Computed values

AgSbTeO₆ (P3̄1c, #163) | derived from AMSET without the carriers' screening of phonons (r2SCAN's bands fitted to HSE06's, with spin-orbit coupling), and from the phonons' Boltzmann equation (r2SCAN) | peak figure of merit with electrons at 600 K for the lattice scaled from 300 K: 0.064
YCuS₂ (Pnma, #62) | derived from AMSET without the carriers' screening of phonons (r2SCAN's bands fitted to HSE06's, with spin-orbit coupling), and from the phonons' Boltzmann equation (r2SCAN) | peak figure of merit with electrons at 600 K for the lattice scaled from 300 K: 0.556
RuAsTe (P2₁/c, #14) | derived from AMSET without the carriers' screening of phonons (r2SCAN's bands fitted to HSE06's, with spin-orbit coupling), and from the phonons' Boltzmann equation (r2SCAN+rVV10) | peak figure of merit with electrons at 600 K for the lattice scaled from 300 K: 0.154
high-temperature clinoenstatite (magnesium metasilicate) | derived from AMSET without the carriers' screening of phonons (r2SCAN's bands fitted to HSE06's, with spin-orbit coupling), and from the phonons' Boltzmann equation (r2SCAN) | peak figure of merit with electrons at 600 K for the lattice scaled from 300 K: 0.0213
AgMg₂InS₄ (Pmn2₁, #31), temperature: 300 | derived from AMSET without the carriers' screening of phonons (r2SCAN's bands fitted to HSE06's, with spin-orbit coupling), and from the phonons' Boltzmann equation (r2SCAN) | peak figure of merit with electrons at 600 K for the lattice scaled from 300 K: 0.15
Ag₂MgSiSe₄ (Pc, #7), temperature: 300 | derived from AMSET without the carriers' screening of phonons (r2SCAN's bands fitted to HSE06's, with spin-orbit coupling), and from the phonons' Boltzmann equation (r2SCAN) | peak figure of merit with electrons at 600 K for the lattice scaled from 300 K: 0.628
arsenopyrite-type RuSbTe (P21/c) | derived from AMSET without the carriers' screening of phonons (r2SCAN's bands fitted to HSE06's, with spin-orbit coupling), and from the phonons' Boltzmann equation (r2SCAN+rVV10) | peak figure of merit with electrons at 600 K for the lattice scaled from 300 K: 0.233
rock-salt yttrium nitride | derived from AMSET without the carriers' screening of phonons (r2SCAN's bands fitted to HSE06's, with spin-orbit coupling), and from the phonons' Boltzmann equation (r2SCAN) | peak figure of merit with electrons at 600 K for the lattice scaled from 300 K: 0.079
spinel sodium tungstate | derived from AMSET without the carriers' screening of phonons (r2SCAN's bands fitted to HSE06's, with spin-orbit coupling), and from the phonons' Boltzmann equation (r2SCAN+U) | peak figure of merit with electrons at 600 K for the lattice scaled from 300 K: 0.0639
MgZn₄Se₅ (I4̄, #82), temperature: 300 | derived from AMSET without the carriers' screening of phonons (r2SCAN's bands fitted to HSE06's, with spin-orbit coupling), and from the phonons' Boltzmann equation (r2SCAN+rVV10) | peak figure of merit with electrons at 600 K for the lattice scaled from 300 K: 0.0389
MgBeSi₂P₄ (I4̄, #82) | derived from AMSET without the carriers' screening of phonons (r2SCAN's bands fitted to HSE06's, with spin-orbit coupling), and from the phonons' Boltzmann equation (r2SCAN) | peak figure of merit with electrons at 600 K for the lattice scaled from 300 K: 0.0764
Ca₂BiO₂(AsO₄) (Cmc2₁, #36) | derived from AMSET without the carriers' screening of phonons (r2SCAN's bands fitted to HSE06's, with spin-orbit coupling), and from the phonons' Boltzmann equation (r2SCAN) | peak figure of merit with electrons at 600 K for the lattice scaled from 300 K: 0.1262